We ran ωB97M-V/SMD//B3LYP-D4 with no outer waters and a literature proton hydration energy on the deprotonation of [Au(C2HO4)(H2O)] to [Au(C2O4)(H2O)]⁻ and H⁺ in aqueous solution (ligand, in any protonation state: oxalate) (remark: this method missed its lab check; the method's mean absolute error on like measurements is 4.1 log units) and found that its pK_a at 25 °C is 2.4 and its ΔG°_rxn(25 °C) is 13.9 kJ/mol.
When the aqueous equilibrium [Ca(H3SiO4)(H2O)6]⁺ ⇌ [Ca(H2SiO4)(H2O)6] + H⁺ (ligand, in any protonation state: silicate) is calculated with ωB97M-V/SMD//B3LYP-D4 with 12 explicit outer waters (remark: this method missed its lab check; the method's mean absolute error on like measurements is 1.6 log units), the pK_a at 25 °C is 11.6 and the ΔG°_rxn(25 °C) is 66.2 kJ/mol.
When [Fe(C5H7O2)(H2O)4]⁺(aq) = [Fe(C5H7O2)(OH)(H2O)3](aq) + H⁺(aq) (ligand, in any protonation state: acetylacetonate) is calculated with r2SCAN-D4/SMD//B3LYP-D4 with 12 explicit outer waters (remark: the same calculation in ωB97M-V/SMD missed its lab check; the method's mean absolute error on like measurements is 2.6 log units), the pK_a at 25 °C is 6.9.
When the reaction [Au(C3H4N2)(H2O)3]³⁺ ⇌ [Au(C3H4N2)(OH)(H2O)2]²⁺ + H⁺ in aqueous solution (ligand, in any protonation state: imidazole) is calculated with r2SCAN-D4/SMD//B3LYP-D4 with no outer waters and a literature proton hydration energy (remark: the same calculation in ωB97M-V/SMD missed its lab check; the method's mean absolute error on like measurements is 4.0 log units), the pK_a at 25 °C is -16.6.
We ran r2SCAN-D4/SMD//B3LYP-D4 with no outer waters and a literature proton hydration energy on the aqueous equilibrium [CeF2(H2O)7]²⁺ ⇌ [CeF2(OH)(H2O)5]⁺ + H2O + H⁺ (remark: the same calculation in ωB97M-V/SMD missed its lab check; the method's mean absolute error on like measurements is 4.0 log units) and found that its pK_a at 25 °C is -1.6.
When the reaction [Y(C2H7O7P2)(H2O)6]²⁺ + H2O = [Y(C2H6O7P2)(H2O)7]⁺ + H⁺ in water (ligand, in any protonation state: 1-hydroxyethane-1,1-diphosphonate) is calculated with r2SCAN-D4/SMD//B3LYP-D4 with no outer waters and a literature proton hydration energy (remark: the same calculation in ωB97M-V/SMD missed its lab check; the method's mean absolute error on like measurements is 4.0 log units), the pK_a at 25 °C is -2.3.
When the deprotonation of [Ca(NH2OH)(H2O)7]²⁺ in water to give [Ca(NH2OH)(OH)(H2O)6]⁺ and H⁺ (ligand, in any protonation state: hydroxylamine) is calculated with r2SCAN-D4/SMD//B3LYP-D4 with no outer waters and a literature proton hydration energy (remark: the same calculation in ωB97M-V/SMD missed its lab check; the method's mean absolute error on like measurements is 4.0 log units), the pK_a at 25 °C is 11.1.
We ran ωB97M-V/SMD//B3LYP-D4 with 12 explicit outer waters plus a DLPNO-CCSD(T) correction found without them on the reaction [Sc(C3H3O4)(H2O)5]²⁺ ⇌ [Sc(C3H2O4)(H2O)4]⁺ + H2O + H⁺ in aqueous solution (ligand, in any protonation state: malonate) (remark: the same calculation in ωB97M-V/SMD missed its lab check; the method's mean absolute error on like measurements is 1.9 log units) and found that its pK_a at 25 °C is -3.3.